DFT results

* orthorhombic MgZnCd2O4 (#38): HSE06 (remark: doubtful: it includes the strain energy of another functional's geometry) enthalpy of mixing ΔH_mix from the Amm2 end members MgZn3O4 and MgCd3O4 5.432 meV per atom
* MgZn2CdO4 (Pm): TPSS (remark: doubtful: it includes the strain energy of another functional's geometry) enthalpy of mixing ΔH_mix from the Amm2 end members MgZn3O4 and MgCd3O4 23.85 meV per atom